Formula, Space group, Method, Average interband ε₂ between 800 and 2500 nm
cubic LaScGaAl, "F-43m, no. 216", r²SCAN, 31
tetragonal Ta2Ni2Rh, "P4/mbm, no. 127", r²SCAN, 35
monoclinic Sc5Se5S2, "C2/m, no. 12", r²SCAN, 4.4
hexagonal SmIrIn, "P-62m, no. 189", r²SCAN, 43
tetragonal CoZnGe, "P4/nmm, no. 129", r²SCAN, 20
tetragonal ordered RhIn0.5Ga0.5, "P4/mmm, no. 123", r²SCAN, 19
hexagonal Sc5ZnSn3, "P6_3/mcm, no. 193", r²SCAN, 27
CaMoRuP2, I-4m2, r²SCAN, 26
LaAu4In2, I4/mmm, r²SCAN, 45
YScSn, P4/nmm, r²SCAN, 17
orthorhombic Ti3BiN, "Cmcm, no. 63", r²SCAN, 41
monoclinic Ag3Au4In2, "C2/m, no. 12", r²SCAN, 23
monoclinic La3Zn2Ga4, "C2/m, no. 12", r²SCAN, 30
Th2Zn17-type Sm2Zn17, -, r²SCAN, 46
Zr3PdPt2Zn3, P-62m, r²SCAN, 36
hexagonal VCu2, "P6/mmm, no. 191", r²SCAN, 42
monoclinic MgZr5P6, "C2/m, no. 12", r²SCAN, 25
tetragonal Sc5CoAl4, "P4/mmm, no. 123", r²SCAN, 24
tetragonal Sc4ZrNi5, "P4/mmm, no. 123", r²SCAN, 15
ZrIr, P21/m, r²SCAN, 34
tetragonal Sc5Co4Si10, "P4/mbm, no. 127", r²SCAN, 28
orthorhombic LaYGa2, "Amm2, no. 38", r²SCAN, 26
MgHf5Ir6, Immm, r²SCAN, 24
tetragonal Ti2WAu, "P4/mmm, no. 123", r²SCAN, 29